| compound | space group | case | method | calculated band gap [eV] | expt. |
|---|---|---|---|---|---|
| rock-salt CaO | Fm-3m | -1.6% uniaxial strain along [111] | PBE0@PBE | 6.31 | unstrained CaO (Fm-3m): band gap = 7.0 eV |